DFT results

VFe2C (vanadium iron carbide) (space group Pna21), -2.25% uniaxial strain along [100], other dimensions held / SevenNet-0 (machine-learned potential) / strain energy 4.753 meV atom⁻¹ / uniaxial stress (tension positive) -6.856 GPa
Nb11W intermetallic (space group Immm), at 20 GPa / HISS / volume per atom 16.2 Å3/atom
Rh4AuMg3 intermetallic (space group I41/amd), at 7.5 GPa / PET-OMAD-S (machine-learned potential) / volume per atom 14.0 Å3/atom
Si6H16O4P2 (space group P-1) / DD-r²SCANH / calculated lowest direct bandgap 6.040 eV